## gas-phase abstraction Ni(dmap)2 + OH → Ni(CH3N(CH3)CH2C(CH3)O)(dmap) + H2O, dmap: 1-dimethylamino-2-propoxide
PW6B95-D3(BJ)//ωB97X-D3(BJ) results
remark: the same calculation in ωB97M-V missed its lab check on transition metals' reaction enthalpies
molar reaction enthalpy ΔrH at T = 298 K: -157.7 kJ mol⁻¹

## glassy LaAlO3, reaction La-O + HF → La-F + H-O of one molecule with one La-O bond, at one 2.59 Å bond picked as typical, with the attacked La bonded to 7 O, and the leaving O to 1 Al and 3 La at angles of 92°, 99° and 102° to the bond, before the molecule comes
r2SCAN+rVV10 results
remark: a learned potential made the glass
net atomic charge on the attacked La (Bader): 2.17 e
QTAIM charge of the leaving O atom: -1.50 e

## the gas-phase dissociative ionization e⁻ + InMe2(NH3) → InMe2⁺ + NH3 + 2 e⁻
r2SCAN-D4//ωB97X-D3(BJ) results
remark: not checked against measurements
minimum energy thermochemically required for the reaction at 0 K: 6.43 eV

## amorphous Al2O3 with 7.2 OH per 100 Å² of surface, full inhibitor layer of (tert-butyl)(dimethylamino)dimethylsilane (bound by SiMe2(tBu)(NMe2) + H* → SiC6H15* + C2H7N), 1.11 nm² slab cell, inhibitor loading 1.8 molecules/nm²
r2SCAN+rVV10 results
remark: this method missed its lab check on layers' densities and losses; one patch of a glass that a learned potential made; the slab has a lower form; this layer may not form
mean energy of reaction per molecule: -1.26 eV
ΔE for re-adding the most weakly bound molecule to the layer: -1.22 eV

## ordered Hf0.5Zr0.5O2 in No. 7, C_O–Al_Hf center, atomically ordered alloy, global-minimum geometry for each charge state q
HSE06 results
remark: not checked against measurements
minimum eigenvalue of the elastic dipole tensor P(q = +3), electron chemical potential at the VBM (positive for a defect that expands the host): 2.0 eV
middle eigenvalue of the elastic dipole tensor, charge state +3, EF at the valence band maximum (positive for lattice expansion): 6.9 eV
P1 in the +3 charge state for EF = Ev (elastic dipole principal values ordered P1 ≥ P2 ≥ P3, positive for dilatation of the crystal): 10.3 eV

## gas-phase conversion of GaF3 to Ga(SiHCl2)F2 via silylation by SiH2Cl2 with release of HF
transition-state theory with Eckart tunneling on CCSD(T)//ωB97X-D3(BJ) results
remark: not checked against measurements; its basis overbinds saddles with such heavy atoms, so the barrier is probably too low
common logarithm of the high-pressure limiting rate coefficient in cm³ molecule⁻¹ s⁻¹ at 100 °C: -33.5
common logarithm of the high-pressure limiting rate coefficient in cm³ molecule⁻¹ s⁻¹ at 200 °C: -29.5
common logarithm of the high-pressure limiting rate coefficient in cm³ molecule⁻¹ s⁻¹ at 300 °C: -26.7
common logarithm of the high-pressure limiting rate coefficient in cm³ molecule⁻¹ s⁻¹ at 400 °C: -24.8

## a-InGaZnO4 (low density, 5.53 g/cc), O atom (bonded to 2 In and 1 Zn; 3.57 Å from the defect) at interstitial H (charge -1; as a hydroxyl; nearest metals Ga at 2.4 Å, In at 2.6 Å, In at 2.7 Å, Ga at 2.7 Å and Ga at 2.9 Å)
HSE06 on r2SCAN geometries results
remark: such values missed their lab check; a learned potential made the glass; metals trap two of the electrons, and in HSE06 such forms are almost never as stable as charge +1
¹⁷O quadrupolar coupling constant C_Q: 3.10 MHz

## amorphous In-Ga-Zn oxide (In:Ga:Zn = 10:1:1), In atom (bonded to 5 O and 1 H; to 5 O without the defect; 1.90 Å from the defect) at interstitial H (charge -1; as H on metal; nearest metals In at 1.8 Å, In at 1.9 Å, Ga at 3.1 Å, Ga at 3.3 Å and In at 3.3 Å)
HSE06 on r2SCAN geometries results
remark: such values missed their lab check, which had only other elements; a learned potential made the glass; usually not the lowest form at this charge; includes a lasting rearrangement of the glass
¹¹⁵In quadrupolar coupling constant C_Q: 153 MHz

## Al on In's site with added H near the interface of amorphous Al2O3 on bixbyite In2O3(001), 3.7 Å into the bixbyite In2O3 from interface 1
r2SCAN results
remark: one site in one model; not checked against measurements
binding energy (positive if bound) relative to interstitial H 7.3 Å into the bixbyite In2O3 (Fermi level at the VBM of bixbyite In2O3): 0.14 eV
binding energy (positive if bound) relative to interstitial H 7.3 Å into the bixbyite In2O3 (Fermi level at mid-gap of bixbyite In2O3): 0.14 eV
binding energy (positive if bound) relative to interstitial H 7.3 Å into the bixbyite In2O3 (Fermi level at the CBM of bixbyite In2O3): 0.14 eV

## amorphous Si3N4 with 4.3×10¹⁴ cm⁻² NH2 and 4.3×10¹⁴ cm⁻² NH, HfI4 adsorbed, 1.16 nm² surface unit cell
transition-state theory on optB88-vdW//r2SCAN+rVV10 results
remark: not checked against measurements; includes a surface proton's move; one patch of a glass that a learned potential made; the slab has a lower form
activation energy for molecular desorption from the Arrhenius equation at 250 °C: 2.14 eV
log10 of the rate constant for non-dissociative desorption in s⁻¹ at 150 °C: -7.1
log10 of the rate constant for non-dissociative desorption in s⁻¹ at 250 °C: -2.2
log10 of the rate constant for non-dissociative desorption in s⁻¹ at 350 °C: 1.1
log10 of the rate constant for non-dissociative desorption in s⁻¹ at 450 °C: 3.5

## CsCl-structured RuAl(110) with 1 Cl adatom/cell, surface unit cell of area 101 Å²
r2SCAN + Boltzmann transport results
remark: this method missed its lab check on pure metals
drift-momentum loss fraction 1 − p on electron scattering (specular = 0): 0.520
resistivity increase due to surface scattering times film thickness, per surface, for thick films, averaged over the direction of current flow: 5.67 μΩ cm nm
Δρ·d per surface, thick-film limit, I ∥ [001]: 1.70 μΩ cm nm
Δρ·d per surface, thick-film limit, I ∥ [1-10]: 9.64 μΩ cm nm
defect cross-section for diffuse scattering: 11.0 Å²
Δ(ρd) at 1 defect/nm², relative to the clean surface: 1.20 μΩ cm nm

## (111)-oriented silicon in which every top surface atom carries one H atom, etch step (*Si)GeH(OH)2 → *Si(OH) + GeH(OH)(g) (GeH(OH) leaving), 1.15 nm² supercell
transition-state theory on rev-vdW-DF2//r2SCAN+rVV10 results
remark: r2SCAN+rVV10 missed its lab check on barriers
log₁₀[k(25 °C)/s⁻¹] for the barrier-crossing step: -4.2
log₁₀[k(250 °C)/s⁻¹] for the barrier-crossing step: 3.0
log₁₀[k(600 °C)/s⁻¹] for the barrier-crossing step: 6.8